Relaxed structures from a DFT study of interstitial Co in MgZnSe2 (P-4m2)

They can include metastable forms and reference structures, such as a clean host or a free molecule. Learned potentials proposed many of the starting structures, and made any amorphous part.

A periodic cell (CoMg12Se24Zn12, atomic moments summing to 1.1 μB), relaxed in r2SCAN+rVV10 with forces of up to 0.21 eV/Å left:
49
Lattice="-4.0806 -8.1612 -5.8158 4.0806 -8.1612 5.8158 -8.1612 4.0806 5.8158" pbc="T T T"
Co -3.453 -7.995 -3.005
Zn -6.246 -6.1 -2.951
Zn -2.041 -10.111 -2.901
Se -6.087 -8.182 -1.587
Se -2.048 -12.194 -1.546
Se -6.179 -4.103 -1.528
Se -2.024 -4.108 -1.526
Se -1.951 -8.211 -1.258
Mg -8.112 -8.157 0.004
Mg -4.105 -8.194 0.049
Mg -8.204 -4.077 0.037
Mg -4.103 -4.127 -0.049
Se -0.145 -14.301 1.483
Se -4.132 -10.245 1.536
Se -8.157 -6.125 1.541
Se -4.121 -6.125 1.527
Se -0.002 -6.074 1.544
Se -4.114 -2.069 1.474
Se -8.094 -2.012 1.511
Se -0.069 -2 1.506
Se -0.011 -10.252 1.564
Zn -6.146 -10.223 2.928
Zn -2.085 -10.231 2.897
Zn 2.022 -10.23 2.929
Zn -6.133 -6.121 2.935
Zn -2.071 -6.133 2.883
Zn 2.033 -6.072 2.92
Zn -10.087 -2.065 2.901
Zn -2.119 -2.096 2.865
Zn -6.098 -2.033 2.919
Se -2.059 -8.174 4.247
Se 1.996 -8.153 4.242
Se -6.14 -12.263 4.293
Se -6.125 -8.175 4.3
Se -6.094 -4.074 4.302
Se -2.06 -4.095 4.273
Se -6.079 0.007 4.295
Mg 4.029 -8.153 5.75
Mg -8.173 -8.161 5.797
Mg -0.026 -8.179 5.779
Mg -4.07 -8.147 5.802
Mg -4.064 -4.081 5.835
Mg -0.01 -4.082 5.78
Mg -8.13 0.015 5.797
Mg -8.018 -4.087 5.943
Se -4.116 -6.125 7.344
Se -0.088 -6.135 7.292
Se -4.089 -2.033 7.345
Zn -2.082 -6.127 8.712

A periodic cell (CoMg12Se24Zn12, charge +2, atomic moments summing to 2.7 μB), relaxed in r2SCAN+rVV10 with forces of up to 0.11 eV/Å left:
49
Lattice="-4.0806 -8.1612 -5.8158 4.0806 -8.1612 5.8158 -8.1612 4.0806 5.8158" pbc="T T T"
Zn -6.143 -6.002 -2.984
Zn -2.074 -10.197 -2.885
Zn -2.059 -6.127 -2.875
Se -2.018 -12.265 -1.54
Se -2.061 -8.169 -1.514
Se -6.19 -4.095 -1.489
Se -2.109 -4.093 -1.516
Se -6.156 -8.234 -1.437
Mg -0.013 -12.293 0.032
Mg -0.036 -8.166 0.006
Mg -4.015 -8.063 0.041
Mg -8.235 -4.076 0.044
Mg -4.118 -4.071 0.017
Mg -0.072 -4.065 -0.014
Mg -0.05 -0.022 0.013
Se -4.167 -10.22 1.499
Se -0.035 -10.22 1.508
Se -0.036 -6.107 1.521
Se -0.016 -2.054 1.54
Se -4.135 -2.045 1.547
Se -0.025 -14.328 1.563
Se -8.202 -6.109 1.563
Se -4.126 -6.078 1.587
Se -8.207 -2.054 1.555
Zn -2.063 -6.267 2.828
Zn -2.069 -2.05 2.801
Zn 1.996 -10.248 2.905
Zn -6.186 -6.136 2.945
Zn -6.176 -2.048 2.923
Zn -6.169 -10.225 3.046
Zn -1.903 -10.223 3.02
Zn 1.901 -6.152 2.99
Se -6.17 -12.279 4.311
Se -6.151 -8.171 4.312
Se -2.082 -8.178 4.317
Se 2.018 -8.196 4.271
Se -6.182 -4.088 4.286
Se -6.198 -0.014 4.289
Se -2.054 -4.04 4.368
Mg -4.128 -8.202 5.849
Mg -0.006 -8.193 5.815
Mg -4.21 -4.208 5.819
Mg 0.091 -4.202 5.84
Co -2.064 -2.055 5.832
Mg -4.232 0.086 5.833
Se -4.066 -2.065 7.298
Se -4.124 -6.171 7.365
Se -0.038 -6.188 7.389
Zn -2.103 -6.142 8.744

A periodic cell (CoMg12Se24Zn12, charge +1, atomic moments summing to 1.9 μB), relaxed in r2SCAN+rVV10 with forces of up to 0.11 eV/Å left:
49
Lattice="-4.0806 -8.1612 -5.8158 4.0806 -8.1612 5.8158 -8.1612 4.0806 5.8158" pbc="T T T"
Zn -6.072 -6.184 -2.866
Zn -2.076 -6.163 -2.893
Co -4.009 -10.227 -1.613
Se -2.132 -12.244 -1.498
Se -6.012 -8.26 -1.476
Se -2.105 -8.26 -1.508
Se -6.122 -4.13 -1.516
Se -2.034 -4.129 -1.503
Mg -0.034 -12.259 0.012
Mg -0.03 -8.228 0.033
Mg 0.003 -4.154 0.023
Mg -8.156 -4.096 0.008
Mg -4.08 -4.098 0
Mg 0.001 -0.013 -0.001
Mg -4.048 -8.049 0.172
Se -0.009 -14.311 1.528
Se -4.074 -10.233 1.492
Se -8.065 -6.169 1.5
Se -4.14 -2.077 1.542
Se 0 -2.079 1.529
Se 0.007 -10.249 1.562
Se -0.028 -6.179 1.55
Se -4.053 -6.046 1.646
Se -8.182 -2.096 1.577
Zn -10.057 -6.19 2.798
Zn -2.141 -2.094 2.848
Zn -6.126 -10.237 2.921
Zn -2.029 -10.241 2.925
Zn 1.997 -6.177 2.922
Zn -6.1 -6.142 3.003
Zn -1.996 -6.142 2.995
Zn -6.161 -2.077 2.966
Se -6.112 -12.276 4.303
Se -6.139 -8.209 4.315
Se -2.077 -8.208 4.321
Se 2.027 -8.201 4.317
Se -6.101 -0.048 4.346
Se -6.134 -4.104 4.355
Se -1.977 -4.066 4.369
Mg -0.022 -8.214 5.819
Mg -4.035 -0.086 5.825
Mg -4.11 -8.213 5.866
Mg -4.083 -4.104 5.871
Mg -0.003 -4.256 5.993
Se -4.068 -6.16 7.367
Se -4.1 -2.071 7.397
Se 0.01 -6.267 7.456
Zn -6.103 -6.163 8.747
Zn -2.065 -6.177 8.783

A periodic cell (CoMg12Se24Zn12, charge +1, atomic moments summing to 1.9 μB), relaxed in r2SCAN+rVV10:
49
Lattice="-4.0806 -8.1612 -5.8158 4.0806 -8.1612 5.8158 -8.1612 4.0806 5.8158" pbc="T T T"
Zn -2.049 -10.244 -2.908
Zn -6.132 -6.123 -2.91
Se -2.033 -12.238 -1.49
Se -6.145 -8.16 -1.533
Se -2.024 -8.114 -1.469
Se -6.138 -4.087 -1.539
Se -2.025 -4.132 -1.468
Mg -8.157 -8.159 0.019
Mg -4.14 -8.202 -0.005
Mg -12.222 -4.089 0.023
Mg -8.165 -4.073 -0.008
Mg -4.137 -4.057 0
Co -1.915 -6.104 0.24
Se 0 -14.297 1.544
Se -4.077 -10.218 1.52
Se -8.184 -6.105 1.541
Se -4.13 -6.134 1.51
Se 0.074 -6.139 1.543
Se -8.144 -2.043 1.525
Se -4.085 -2.042 1.529
Se 0.014 -10.245 1.567
Se -0.009 -2.026 1.576
Zn -6.103 -10.225 2.904
Zn -2.056 -10.211 2.907
Zn -2.074 -6.127 2.947
Zn -10.184 -2.034 2.853
Zn -6.115 -2.037 2.911
Zn -2.07 -2.045 2.93
Zn -6.218 -6.134 2.983
Se -6.126 -12.247 4.296
Se -6.114 -8.184 4.289
Se -2.045 -8.168 4.277
Se 2.04 -8.177 4.334
Se -6.08 -4.085 4.285
Se -2.043 -4.095 4.29
Se -6.094 -0.006 4.292
Mg -8.137 -8.187 5.838
Mg -4.074 -8.166 5.815
Mg -0.027 -8.16 5.832
Mg -8.078 -4.17 5.825
Mg -4.064 -4.118 5.843
Mg -0.016 -4.103 5.829
Mg -8.081 0.061 5.835
Se -0.009 -6.129 7.349
Se -4.061 -2.054 7.339
Se -4.079 -6.152 7.375
Zn -6.105 -6.078 8.724
Zn -2.028 -6.125 8.742
Zn -5.97 -2.049 8.834

A periodic cell (CoMg12Se24Zn12, atomic moments summing to 1.1 μB), relaxed in r2SCAN+rVV10 with forces of up to 0.19 eV/Å left:
49
Lattice="-4.0806 -8.1612 -5.8158 4.0806 -8.1612 5.8158 -8.1612 4.0806 5.8158" pbc="T T T"
Zn -2.108 -10.157 -2.885
Zn -6.164 -6.054 -2.893
Se -2.09 -4.088 -1.553
Se -2.119 -12.311 -1.508
Se -2.055 -8.125 -1.536
Se -6.19 -8.045 -1.484
Se -6.145 -4.059 -1.483
Mg -0.054 -12.205 0.014
Mg -4.112 -8.211 -0.044
Mg -8.204 -4.102 0.02
Mg -4.088 -4.097 0.028
Se 0.023 -2 1.289
Se -0.045 -14.248 1.529
Se -0.046 -10.18 1.529
Se -4.104 -6.17 1.506
Se -0.029 -6.141 1.492
Se -8.175 -2.045 1.519
Se -4.049 -2.046 1.544
Se -4.1 -10.191 1.555
Se -8.212 -6.121 1.575
Zn -6.14 -10.189 2.918
Zn -2.068 -10.207 2.941
Zn 2.013 -10.216 2.891
Zn -2.074 -6.216 2.894
Zn 2.009 -6.167 2.875
Zn -6.132 -6.144 2.89
Zn -6.112 -2.061 2.88
Zn -10.22 -2.025 2.875
Zn -2.023 -1.871 2.935
Co -0.12 -3.322 3.186
Se -6.135 -12.239 4.267
Se -6.176 -8.161 4.306
Se -2.067 -8.197 4.322
Se 1.992 -8.176 4.269
Se -2.046 -4.201 4.289
Se -6.108 -4.097 4.269
Se -6.133 -0.031 4.252
Mg -8.192 -12.123 5.741
Mg -8.185 -0.05 5.732
Mg -4.124 -8.165 5.816
Mg -0.022 -8.167 5.835
Mg -8.158 -4.096 5.774
Mg -4.084 -4.066 5.815
Mg -4.148 0.029 5.84
Mg -0.06 -4.082 5.889
Se -4.116 -6.115 7.329
Se -4.097 -2.033 7.338
Se -0.034 -6.134 7.366
Zn -2.085 -6.136 8.72

A periodic cell (CoMg12Se24Zn12, atomic moments summing to 1.1 μB), relaxed in r2SCAN+rVV10 with forces of up to 0.13 eV/Å left:
49
Lattice="-4.0806 -8.1612 -5.8158 4.0806 -8.1612 5.8158 -8.1612 4.0806 5.8158" pbc="T T T"
Co -3.215 -7.938 -3.185
Zn -6.198 -6.069 -2.911
Zn -1.923 -6.025 -2.71
Se -2.036 -12.191 -1.526
Se -6.08 -8.133 -1.534
Se -6.161 -4.057 -1.492
Se -2.021 -3.988 -1.431
Se -1.936 -8.227 -1.267
Mg -4.069 -12.206 0.004
Mg -8.112 -8.127 0.018
Mg -4.114 -4.061 0.02
Mg -4.084 -8.138 0.07
Mg -8.194 -4.03 0.066
Se -0.134 -14.284 1.475
Se -8.126 -6.098 1.549
Se -4.095 -2.008 1.53
Se -0.055 -1.945 1.533
Se -4.1 -10.193 1.558
Se -0.009 -10.224 1.572
Se -4.085 -6.084 1.557
Se 0.008 -6.059 1.56
Se -8.128 -1.987 1.584
Zn -6.126 -10.187 2.931
Zn -2.063 -10.187 2.937
Zn 2.031 -10.185 2.917
Zn -10.164 -6.068 2.928
Zn -6.105 -6.097 2.949
Zn -2.045 -6.095 2.925
Zn 2.048 -6.063 2.928
Zn -6.096 -1.995 2.945
Zn -2.084 -2.03 2.918
Se -6.126 -12.219 4.312
Se -6.104 -8.145 4.315
Se -2.052 -8.135 4.295
Se 1.983 -8.13 4.251
Se -2.029 -4.052 4.302
Se -6.072 -4.047 4.317
Se -6.086 0.046 4.325
Mg 4.018 -8.124 5.737
Mg -8.152 -8.142 5.81
Mg -4.07 -8.137 5.849
Mg -0.015 -8.132 5.822
Mg -4.044 -4.051 5.849
Mg -8.008 -4.064 5.94
Mg -8.11 0.064 5.861
Se -0.056 -6.091 7.337
Se -4.094 -6.093 7.363
Se -4.075 -2.003 7.359
Zn -2.062 -6.089 8.74

A periodic cell (CoMg12Se24Zn12, charge +3, atomic moments summing to 3.4 μB), relaxed in r2SCAN+rVV10:
49
Lattice="-4.0806 -8.1612 -5.8158 4.0806 -8.1612 5.8158 -8.1612 4.0806 5.8158" pbc="T T T"
Co -4.05 -8.159 -2.916
Zn -6.238 -5.971 -2.943
Se -6.037 -8.171 -1.589
Se -2.052 -8.158 -1.588
Se -2.028 -12.296 -1.542
Se -6.081 -4.059 -1.514
Se -2.009 -4.021 -1.523
Mg -8.139 -4.064 -0.02
Mg -4.045 -4.095 0.003
Mg -4.041 -8.161 0.16
Se -4.054 -10.248 1.533
Se -0.001 -10.24 1.512
Se -8.086 -6.115 1.501
Se 0.003 -6.077 1.504
Se -8.108 -2.018 1.496
Se -4.097 -2.037 1.5
Se 0.027 -1.993 1.546
Se 0.031 -14.327 1.556
Se -4.064 -6.091 1.564
Zn -6.095 -10.206 2.882
Zn -2.025 -10.196 2.893
Zn -10.041 -6.266 2.884
Zn -6.086 -6.131 2.948
Zn -2.013 -6.142 2.903
Zn -2.152 -2.201 2.871
Zn -6.106 -2.052 2.913
Zn -10.04 -1.889 2.896
Se -6.056 -12.248 4.242
Se 2.029 -8.155 4.221
Se -6.093 -8.191 4.275
Se -2.016 -8.17 4.258
Se -6.157 -4.079 4.282
Se -2.042 -4.115 4.299
Se -6.045 0.015 4.251
Mg -8.131 -8.102 5.733
Mg -8.091 -0.054 5.718
Mg 0.016 -8.177 5.763
Mg -4.044 -8.14 5.776
Mg -4.107 -4.098 5.79
Mg 0.01 -4.082 5.79
Mg -8.085 -4.082 5.907
Mg -4.099 -0.016 5.852
Se -4.059 -6.126 7.327
Se -0.001 -6.138 7.292
Se -4.04 -2.061 7.319
Zn -6.092 -2.056 8.646
Zn -6.097 -6.102 8.66
Zn -2.027 -6.112 8.682
Mg -4.061 -4.074 11.435

A periodic cell (CoMg12Se24Zn12, charge +2, atomic moments summing to 2.7 μB), relaxed in r2SCAN+rVV10:
49
Lattice="-4.0806 -8.1612 -5.8158 4.0806 -8.1612 5.8158 -8.1612 4.0806 5.8158" pbc="T T T"
Zn -2.043 -10.208 -2.893
Zn -6.236 -6.129 -2.812
Zn -2.013 -6.128 -2.77
Se -2.055 -12.245 -1.535
Se -6.085 -8.174 -1.547
Se -2.025 -8.185 -1.509
Se -6.04 -4.081 -1.547
Se -2.006 -4.073 -1.504
Mg -4.091 -12.208 -0.023
Mg -0.091 -12.143 0.016
Mg -8.109 -8.182 -0.004
Mg -4.068 -8.164 0.006
Mg -0.015 -8.145 0.045
Mg -8.015 -4.185 0.015
Mg -4.033 -4.118 0.025
Mg 0.018 -4.102 0.031
Mg -0.07 -0.105 0.006
Se 0.086 -14.288 1.484
Se -4.047 -10.198 1.531
Se 0.014 -6.118 1.548
Se 0.018 -2.071 1.546
Se -8.184 -2.044 1.492
Se -4.054 -2.047 1.505
Se 0.016 -10.176 1.561
Se -8.144 -6.172 1.563
Se -4.045 -6.15 1.56
Zn -6.097 -10.196 2.801
Zn -6.088 -5.972 2.818
Zn -2.024 -10.177 2.916
Zn 2.031 -10.198 2.948
Zn -1.995 -6.105 2.941
Zn 2.043 -6.118 2.912
Zn -2.022 -2.064 2.902
Zn -5.939 -2.049 3.003
Se -2.004 -8.153 4.294
Se 2.039 -8.15 4.286
Se -6.134 -4.076 4.324
Se -2.05 -4.07 4.296
Se -6.101 -0.005 4.309
Se -6.078 -12.188 4.361
Se -6.098 -8.217 4.372
Co -6.091 -10.202 5.827
Mg 0.021 -8.158 5.814
Mg -3.961 -8.048 5.849
Mg -4.061 -4.059 5.827
Se 0.018 -6.092 7.326
Se -4.073 -6.064 7.4
Se -4.076 -2.033 7.355
Zn -2.007 -6.257 8.638

A periodic cell (CoMg24Se48Zn24, charge +1, atomic moments summing to 1.9 μB), relaxed in r2SCAN+rVV10:
97
Lattice="0 8.1612 11.6317 8.1612 -12.2419 0 8.1612 12.2419 0" pbc="T T T"
Mg 4.092 -4.079 0.006
Mg 8.177 -4.09 0.007
Mg 8.149 -0.004 0.006
Mg 4.094 4.08 0.004
Mg 8.161 4.086 0.01
Se 8.124 -10.223 1.518
Se 8.166 -6.146 1.531
Se 12.208 -2.053 1.504
Se 4.079 -2.031 1.538
Se 8.156 -2.046 1.534
Se 4.079 2.034 1.535
Se 8.147 2.041 1.529
Se 12.205 2.044 1.5
Se 4.079 6.113 1.532
Se 8.159 6.141 1.529
Se 12.24 6.125 1.528
Se 8.127 10.225 1.517
Zn 6.119 -6.115 2.899
Zn 10.204 -6.119 2.91
Zn 6.129 -2.051 2.924
Zn 10.185 -2.05 2.919
Zn 6.124 2.045 2.924
Zn 10.18 2.046 2.909
Zn 2.086 2.101 2.92
Zn 14.192 2.119 2.883
Zn 6.116 6.109 2.905
Zn 10.202 6.111 2.901
Zn 6.035 10.12 2.885
Zn 10.247 10.134 2.918
Co 8.565 12.244 2.981
Se 6.223 12.242 4.214
Se 6.117 -4.089 4.292
Se 10.199 -4.087 4.294
Se 6.169 -0.003 4.292
Se 10.261 0 4.281
Se 2.032 4.085 4.306
Se 6.115 4.082 4.293
Se 10.194 4.08 4.287
Se 14.275 4.09 4.296
Se 6.117 8.147 4.295
Se 10.193 8.147 4.298
Se 2.177 -0.004 4.441
Mg 8.158 -4.081 5.819
Mg 8.223 -0.004 5.814
Mg 12.3 -0.002 5.799
Mg 4.087 4.085 5.824
Mg 8.158 4.075 5.82
Mg 12.225 4.079 5.818
Mg 16.31 4.087 5.824
Mg 4.071 8.154 5.82
Mg 8.152 8.152 5.822
Mg 12.245 8.154 5.818
Mg 8.181 12.245 5.922
Mg 4.277 0.004 5.958
Se 8.158 -6.12 7.344
Se 8.168 -2.042 7.341
Se 8.172 2.029 7.34
Se 12.271 2.026 7.323
Se 4.08 6.121 7.344
Se 8.152 6.117 7.338
Se 12.233 6.117 7.337
Se 4.106 10.207 7.32
Se 4.096 2.07 7.378
Se 8.159 10.18 7.356
Se 12.247 10.174 7.369
Se 8.164 14.308 7.365
Zn 6.139 -2.045 8.736
Zn 10.22 -2.034 8.695
Zn 10.221 2.025 8.703
Zn 6.152 2.05 8.748
Zn 2.041 6.122 8.713
Zn 6.12 6.118 8.727
Zn 10.193 6.109 8.717
Zn 14.274 6.108 8.706
Zn 6.119 10.196 8.739
Zn 10.198 10.197 8.742
Zn 6.12 14.282 8.741
Zn 10.207 14.286 8.744
Se 6.13 -0.007 10.117
Se 10.23 -0.012 10.096
Se 2.055 4.094 10.111
Se 6.133 4.086 10.121
Se 10.203 4.062 10.091
Se 14.287 4.085 10.113
Se 14.253 8.148 10.091
Se 2.054 8.168 10.089
Se 6.111 8.158 10.111
Se 10.185 8.151 10.102
Se 6.131 12.239 10.111
Se 10.195 12.244 10.107
Mg 8.148 -4.079 11.537
Mg 8.19 0.024 11.594
Mg 12.231 4.057 11.617
Mg 4.075 8.162 11.63
Mg 12.22 8.155 11.619
Mg 12.237 12.26 11.621
Mg 8.174 16.298 11.599

A periodic cell (CoMg24Se48Zn24, atomic moments summing to 1.1 μB), relaxed in r2SCAN+rVV10 with forces of up to 0.15 eV/Å left:
97
Lattice="0 8.1612 11.6317 8.1612 -12.2419 0 8.1612 12.2419 0" pbc="T T T"
Mg 8.174 -8.176 -0.001
Mg 4.087 -4.071 0.013
Mg 8.168 -4.088 0.018
Mg 4.043 0.006 0.037
Mg 8.141 -0.002 0.004
Mg 8.158 4.094 0.004
Se 8.037 -10.24 1.491
Se 8.163 -6.144 1.534
Se 4.108 -2.04 1.545
Se 8.165 -2.041 1.536
Se 12.215 -2.038 1.523
Se 8.177 2.045 1.521
Se 12.185 2.039 1.515
Se 4.196 2.079 1.495
Se 4.084 6.131 1.527
Se 8.158 6.144 1.528
Se 12.244 6.12 1.526
Se 8.101 10.245 1.525
Co 8.887 12.365 2.718
Zn 6.119 -6.123 2.912
Zn 10.208 -6.13 2.913
Zn 6.14 -2.046 2.929
Zn 10.194 -2.046 2.921
Zn 2.199 2.006 2.868
Zn 10.183 2.044 2.923
Zn 6.176 2.055 2.928
Zn 14.196 2.055 2.895
Zn 6.12 6.116 2.911
Zn 10.203 6.136 2.909
Zn 6.067 10.186 2.913
Zn 10.245 10.264 2.924
Se 2.05 4.052 4.248
Se 6.126 -4.087 4.304
Se 10.202 -4.087 4.297
Se 6.162 0.007 4.295
Se 10.217 0 4.294
Se 14.284 0.002 4.285
Se 6.135 4.087 4.307
Se 10.198 4.089 4.29
Se 14.273 4.077 4.29
Se 6.118 8.157 4.292
Se 10.189 8.185 4.264
Se 10.264 12.197 4.556
Mg 8.166 -4.085 5.827
Mg 8.193 -0.001 5.832
Mg 12.244 -0.008 5.829
Mg 0.016 4.06 5.783
Mg 4.072 4.075 5.803
Mg 8.17 4.087 5.831
Mg 12.236 4.076 5.815
Mg 4.079 8.158 5.825
Mg 8.167 8.17 5.812
Mg 12.225 8.17 5.805
Mg 4.214 0.004 5.911
Mg 8.12 12.227 5.893
Se 8.164 -6.144 7.328
Se 12.243 2.038 7.348
Se 4.083 6.111 7.338
Se 8.158 6.13 7.345
Se 12.225 6.118 7.325
Se 8.159 -2.042 7.355
Se 8.166 2.04 7.353
Se 4.099 2.065 7.376
Se 4.085 10.198 7.352
Se 8.132 10.175 7.38
Se 12.253 10.187 7.37
Se 8.154 14.302 7.356
Zn 6.126 -2.051 8.746
Zn 10.206 -2.046 8.724
Zn 10.205 2.033 8.734
Zn 2.042 6.121 8.712
Zn 6.118 6.125 8.731
Zn 10.197 6.12 8.722
Zn 14.273 6.105 8.695
Zn 10.193 10.2 8.731
Zn 6.122 14.297 8.729
Zn 10.198 14.289 8.731
Zn 6.138 2.055 8.753
Zn 6.105 10.183 8.759
Se 6.131 0.001 10.114
Se 10.213 -0.012 10.112
Se 2.05 4.093 10.112
Se 6.132 4.093 10.126
Se 10.199 4.077 10.105
Se 14.283 4.092 10.116
Se 6.087 8.144 10.132
Se 14.256 8.131 10.083
Se 2.043 8.157 10.091
Se 10.181 8.156 10.109
Se 10.196 12.246 10.103
Se 6.13 12.254 10.093
Mg 8.139 -4.08 11.557
Mg 12.235 4.084 11.63
Mg 12.226 8.159 11.624
Mg 12.235 12.247 11.628
Mg 4.103 12.271 11.618
Mg 8.172 16.34 11.628

A periodic cell (CoMg24Se48Zn24, charge +2, atomic moments summing to 2.7 μB), relaxed in r2SCAN+rVV10:
97
Lattice="0 8.1612 11.6317 8.1612 -12.2419 0 8.1612 12.2419 0" pbc="T T T"
Mg 8.164 -4.099 0.001
Mg 8.16 -0.006 0.006
Mg 8.162 4.088 0.011
Se 8.165 -6.155 1.529
Se 8.166 -2.054 1.523
Se 4.127 -2.042 1.504
Se 12.203 -2.044 1.501
Se 4.122 2.043 1.506
Se 8.163 2.04 1.523
Se 12.201 2.043 1.5
Se 4.083 6.118 1.526
Se 8.163 6.144 1.533
Se 12.244 6.119 1.525
Se 8.163 10.247 1.55
Se 8.164 -10.236 1.553
Zn 6.117 -6.096 2.892
Zn 10.21 -6.094 2.894
Zn 6.156 -2.051 2.924
Zn 10.175 -2.05 2.923
Zn 6.152 2.048 2.923
Zn 10.174 2.047 2.92
Zn 2.183 2.191 2.912
Zn 14.141 2.187 2.901
Zn 6.115 6.09 2.896
Zn 10.211 6.089 2.895
Zn 5.981 10.057 2.902
Zn 10.348 10.057 2.904
Co 8.182 12.245 2.903
Se 6.123 -4.084 4.291
Se 10.202 -4.082 4.292
Se 2.009 0.002 4.268
Se 6.111 -0.001 4.283
Se 10.227 -0.001 4.282
Se 2.046 4.123 4.322
Se 6.125 4.077 4.294
Se 10.199 4.076 4.293
Se 14.278 4.119 4.315
Se 6.121 8.121 4.311
Se 10.203 8.12 4.311
Se 6.172 12.245 4.256
Mg 8.159 -8.138 5.836
Mg 8.162 -4.075 5.814
Mg 8.169 -0.002 5.803
Mg 4.108 4.087 5.836
Mg 8.161 4.066 5.824
Mg 12.217 4.085 5.832
Mg 4.062 8.149 5.828
Mg 8.161 8.134 5.839
Mg 12.262 8.148 5.828
Mg 4.152 0.007 5.875
Mg 12.191 0.006 5.867
Mg 8.165 12.251 5.997
Se 8.162 -6.107 7.347
Se 8.164 -2.035 7.332
Se 4.073 2.044 7.35
Se 8.164 2.019 7.339
Se 12.259 2.042 7.345
Se 4.091 6.121 7.348
Se 8.161 6.103 7.348
Se 12.233 6.118 7.346
Se 4.103 10.201 7.332
Se 12.224 10.198 7.334
Se 8.162 10.162 7.371
Se 8.165 14.334 7.385
Zn 6.12 -2.023 8.692
Zn 10.209 -2.023 8.691
Zn 6.133 2.035 8.721
Zn 10.198 2.035 8.714
Zn 2.048 6.115 8.699
Zn 6.128 6.109 8.732
Zn 10.195 6.107 8.729
Zn 14.275 6.113 8.699
Zn 6.116 10.197 8.751
Zn 10.209 10.196 8.75
Zn 6.113 14.291 8.753
Zn 10.216 14.293 8.755
Se 6.112 -0.013 10.103
Se 10.218 -0.011 10.098
Se 2.049 4.104 10.118
Se 6.133 4.065 10.104
Se 10.193 4.063 10.101
Se 14.279 4.102 10.118
Se 2.082 8.168 10.068
Se 6.13 8.153 10.105
Se 10.191 8.152 10.103
Se 14.24 8.167 10.067
Se 6.136 12.247 10.107
Se 10.19 12.247 10.106
Mg 8.16 -4.072 11.445
Mg 8.166 0.057 11.558
Mg 4.104 4.06 11.619
Mg 12.221 4.058 11.617
Mg 4.097 8.163 11.613
Mg 12.223 8.16 11.611
Mg 4.097 12.26 11.616
Mg 12.228 12.262 11.615
Mg 8.164 16.264 11.578

A periodic cell (CoMg24Se48Zn24, charge +1, atomic moments summing to 2 μB), relaxed in r2SCAN+rVV10:
97
Lattice="0 8.1612 11.6317 8.1612 -12.2419 0 8.1612 12.2419 0" pbc="T T T"
Mg 8.171 -8.163 0.021
Mg 4.088 -4.099 0.01
Mg 8.161 -4.113 0.002
Mg 4.085 0.005 0.013
Mg 4.089 4.069 0.004
Mg 8.166 4.07 0.024
Mg 8.178 8.125 0.003
Se 4.087 -2.047 1.53
Se 8.098 -2.033 1.488
Se 12.244 -2.036 1.514
Se 4.09 2.043 1.545
Se 12.251 2.044 1.521
Se 4.085 6.119 1.523
Se 12.247 6.109 1.549
Se 8.236 10.21 1.484
Se 8.16 -10.207 1.552
Se 8.182 -6.122 1.56
Se 8.182 2.029 1.558
Se 8.151 6.114 1.561
Zn 10.074 -2.044 2.809
Zn 6.251 10.204 2.794
Zn 6.126 -6.134 2.923
Zn 10.231 -6.121 2.916
Zn 6.095 -2.041 2.942
Zn 2.047 2.046 2.92
Zn 6.129 2.043 2.922
Zn 10.237 2.033 2.909
Zn 14.269 2.038 2.906
Zn 6.1 6.118 2.917
Zn 10.207 6.106 2.923
Zn 10.237 10.201 2.94
Co 12.236 -2.031 4.161
Se 6.141 -4.088 4.302
Se 10.282 -4.036 4.304
Se 2.034 0.003 4.301
Se 6.147 0.001 4.304
Se 10.291 -0.048 4.305
Se 14.213 -0.047 4.297
Se 2.049 4.09 4.3
Se 6.125 4.089 4.301
Se 10.211 4.059 4.301
Se 14.288 4.06 4.301
Se 6.048 8.212 4.296
Se 10.188 8.153 4.301
Mg 8.18 -4.067 5.825
Mg 4.088 -0.013 5.814
Mg 8.189 -0.015 5.822
Mg 4.086 4.032 5.82
Mg 0.007 4.076 5.824
Mg 8.167 4.076 5.822
Mg 12.249 4.115 5.819
Mg 8.144 8.176 5.816
Mg 12.243 8.167 5.816
Mg 8.151 12.226 5.816
Mg 12.257 0.152 5.948
Mg 4.088 8.019 5.949
Se 8.17 -6.117 7.335
Se 8.161 -2.039 7.345
Se 8.176 2.031 7.335
Se 8.159 6.127 7.329
Se 12.246 6.139 7.347
Se 4.086 10.209 7.26
Se 8.169 10.201 7.34
Se 12.247 10.2 7.344
Se 8.165 14.269 7.334
Se 4.09 2.008 7.351
Se 12.252 2.14 7.432
Se 4.088 6.019 7.417
Zn 6.117 -2.037 8.73
Zn 10.203 -2.032 8.703
Zn 6.133 2.017 8.719
Zn 10.2 6.131 8.708
Zn 14.289 6.129 8.716
Zn 6.131 10.207 8.703
Zn 10.211 10.205 8.722
Zn 10.208 14.257 8.719
Zn 10.176 2.052 8.762
Zn 2.015 6.1 8.756
Zn 6.159 6.101 8.758
Zn 6.168 14.292 8.763
Se 6.136 -0.007 10.119
Se 10.211 -0.008 10.109
Se 2.047 4.051 10.113
Se 6.131 4.053 10.114
Se 10.197 4.105 10.117
Se 14.3 4.101 10.121
Se 2.063 8.172 10.09
Se 6.111 8.172 10.093
Se 10.202 8.162 10.101
Se 14.286 8.161 10.107
Se 6.13 12.229 10.109
Se 10.199 12.232 10.118
Mg 8.177 -4.042 11.604
Mg 12.247 4.057 11.616
Mg 8.156 8.198 11.608
Mg 12.242 8.192 11.61
Mg 12.247 12.251 11.628
